With r2SCAN+rVV10, we obtain for monoclinic K$_{7}$NaPb$_{4}$Cl$_{16}$ (Cm, #8) a shear modulus G of 8 GPa and a Young's modulus E of 22 GPa. With DFT (r2SCAN), we obtain for La2RhAl4Ge2 (I4/mmm) (no spin) a shear modulus G of 58.2 GPa and a Young's modulus E of 143 GPa. Calculations on Sc2Zr3Ge4 (P21/c) with DFT (PBEsol) yield a shear modulus G of 66 GPa and a Young's modulus E of 166 GPa. Calculations on tetragonal NaLaPb$_{2}$ (P4/mmm, #123) with DFT-LDA yield a shear modulus G of 29 GPa and a Young's modulus E of 72 GPa. Calculations on orthorhombic V$_{3}$Mo$_{2}$O$_{12}$ (Pbcn, #60) with DFT (r2SCAN) yield a shear modulus G of 36 GPa and a Young's modulus E of 93 GPa. With r2SCAN+rVV10, we obtain for tetragonal Mg$_{5}$Rh$_{3}$ (P4/mmm, #123) a shear modulus G of 48 GPa and a Young's modulus E of 121 GPa. With r2SCAN+U, we obtain for triclinic YTi$_{7}$Si$_{8}$O$_{28}$ (P1, #1) a shear modulus G of 68 GPa and a Young's modulus E of 180 GPa. Calculations on Ca3Ni6SiB2 (R-3m) with DFT (r2SCAN) yield a shear modulus G of 60 GPa and a Young's modulus E of 153 GPa. Calculations on monoclinic AlVO$_{4}$ (C2/m, #12) with r2SCAN+U yield a shear modulus G of 88 GPa and a Young's modulus E of 226 GPa. With r2SCAN+rVV10, we obtain for CsPr(CO3)2 (C2/c) a shear modulus G of 24 GPa and a Young's modulus E of 63 GPa. Calculations on cubic GdCu$_{4}$In (F-43m, #216) with DFT (r2SCAN) yield a shear modulus G of 54 GPa and a Young's modulus E of 141 GPa. Calculations on tetragonal Mg$_{23}$Zn$_{8}$FeTe$_{32}$ (P-42m, #111) with r2SCAN+rVV10 yield a shear modulus G of 15 GPa and a Young's modulus E of 40 GPa. With r2SCAN+rVV10, we obtain for trigonal Ti$_{3}$TaIn$_{2}$C$_{2}$ (P3m1, #156) a shear modulus G of 112 GPa and a Young's modulus E of 271 GPa. Experimentally, PbTiO3 (P4mm) has a Young's modulus of 81 GPa (298 K). Calculations on cubic perovskite PbTiO$_{3}$ with r2SCAN+rVV10 yield a shear modulus G of 106 GPa and a Young's modulus E of 270 GPa. With DFT (r2SCAN), we obtain for orthorhombic TiNb$_{4}$Mo$_{3}$ (Pmmm, #47) a shear modulus G of 60 GPa and a Young's modulus E of 163 GPa. With r2SCAN+rVV10, we obtain for CaAl2Si2-type BaMg$_{2}$As$_{2}$ a shear modulus G of 37 GPa and a Young's modulus E of 90 GPa. With DFT (r2SCAN), we obtain for ReB2-type MnB$_{2}$ (P6$_{3}$/mmc, #194) a shear modulus G of 239 GPa and a Young's modulus E of 549 GPa. Calculations on orthorhombic Mg$_{3}$Hf$_{2}$Ni$_{2}$ (Cmmm, #65) with DFT (r2SCAN) yield a shear modulus G of 43 GPa and a Young's modulus E of 107 GPa. With r2SCAN+rVV10, we obtain for trigonal SrGe$_{2}$ (P-3m1, #164) a shear modulus G of 34 GPa and a Young's modulus E of 84 GPa. With r2SCAN+rVV10, we obtain for monoclinic YCuTeSe (P2$_{1}$/c, #14) a shear modulus G of 27 GPa and a Young's modulus E of 71 GPa. Calculations on tetragonal Pb$_{16}$Ti$_{15}$TaO$_{48}$ (I4mm, #107) with DFT (r2SCAN) yield a shear modulus G of 45 GPa and a Young's modulus E of 111 GPa. Calculations on tetragonal HfV$_{2}$Al$_{4}$ (I4/mmm, #139) with DFT (r2SCAN) yield a shear modulus G of 99 GPa and a Young's modulus E of 235 GPa. Calculations on orthorhombic TaNb$_{3}$C$_{4}$ (Cmmm, #65) with DFT (r2SCAN) yield a shear modulus G of 219 GPa and a Young's modulus E of 535 GPa. With DFT (r2SCAN), we obtain for CaGe(BO3)2 (R-3) a shear modulus G of 75 GPa and a Young's modulus E of 192 GPa. With r2SCAN+rVV10, we obtain for monoclinic ScHf$_{6}$N (C2/c, #15) a shear modulus G of 73 GPa and a Young's modulus E of 182 GPa. With DFT (r2SCAN), we obtain for orthorhombic ScOsSi (Pnma, #62) a shear modulus G of 62 GPa and a Young's modulus E of 167 GPa. Calculations on monoclinic Co$_{3}$Pb$_{5}$Ge (C2/m, #12) with DFT (r2SCAN) yield a shear modulus G of 36 GPa and a Young's modulus E of 92 GPa. With r2SCAN+rVV10, we obtain for InTaSe2 (P-6m2) a shear modulus G of 25 GPa and a Young's modulus E of 64 GPa. Calculations on cubic In$_{32}$CP$_{31}$ (P-43m, #215) with r2SCAN+rVV10 yield a shear modulus G of 31 GPa and a Young's modulus E of 81 GPa. With DFT (r2SCAN), we obtain for tetragonal CuIn$_{2}$AsS$_{2}$ (I-4m2, #119) a shear modulus G of 27 GPa and a Young's modulus E of 70 GPa. With DFT (r2SCAN), we obtain for LaRh2Ge2 (I4/mmm) a shear modulus G of 70 GPa and a Young's modulus E of 176 GPa. With DFT (PBEsol), we obtain for MAX-phase Nb$_{2}$GaC a shear modulus G of 115 GPa and a Young's modulus E of 287 GPa.